formula & case & functional & remark & result \\
\hline
uncovered (111) face of copper & Si atom (in Cl5Si2; bonded to 3 Cl and Si) of reacted Si2Cl6 (split into Cl5Si2 (on Cu) and Cl (on Cu)), areal coverage of 1.14 per square nanometer & RPBE ΔSCF on r²SCAN+rVV10 geometries & not checked against measurements; other products may be lower & ΔBE(Si 2p3/2) vs. Si bonded to 3 Cl and Si in Si2Cl6(g) after adding Φ of the adsorbate-free surface -2.37 eV \\
F-terminated Si(100)-(2×1) (one F per dimer atom) & Si atom (in C3H9Si; bonded to 3 C, and to F of the surface) of reacted SiHMe3 (split into C3H9FSi (with F from the slab, with no bond to the surface) and H (on Si)), areal coverage of 0.85 per square nanometer & r²SCAN ΔSCF on r²SCAN+rVV10 geometries & not checked against measurements; other products may be lower & core-level Si 2p3/2 binding-energy shift (relative to Si bonded to H and 3 C in gaseous SiHMe3) 1.12 eV; initial-state part of the Si 2p3/2 shift (relative to Si bonded to H and 3 C in gaseous SiHMe3) 1.99 eV; final-state (screening) part of the Si 2p3/2 shift (relative to Si bonded to H and 3 C in gaseous SiHMe3) -0.87 eV \\
dried amorphous SiO2, with strained, exposed Si and 1.4 free OH per nm² & Si atom (bonded to 3 O and C, and to O of the surface) of intact adsorbed Si(nPr)(OMe)3, coverage 0.69 per nm² & r²SCAN ΔSCF on r²SCAN+rVV10 geometries & not checked against measurements; one small patch, and a learned potential made the glass; the surface is metastable, as it has a lower form & core-level Si 2p3/2 binding-energy shift (relative to Si bonded to 3 O and C in gaseous Si(nPr)(OMe)3) 1.52 eV; initial-state part of the Si 2p3/2 shift (relative to Si bonded to 3 O and C in gaseous Si(nPr)(OMe)3) 2.41 eV; final-state (screening) part of the Si 2p3/2 shift (relative to Si bonded to 3 O and C in gaseous Si(nPr)(OMe)3) -0.89 eV \\
surface-hydroxylated m-ZrO2(-111) (4.5 OH_br/nm²) & Si atom (in SiH2; bonded to 2 H, and to 2 O of the surface) of reacted SiH2Cl2 (split into SiH2 (on O) and 2 × Cl (on Zr)), areal coverage of 0.75 per square nanometer & PBEsol ΔSCF on r²SCAN+rVV10 geometries & not checked against measurements; other products may be lower & Si 2p3/2 CLS (reference: Si bonded to 2 H and 2 Cl in SiH2Cl2 gas) -2.54 eV \\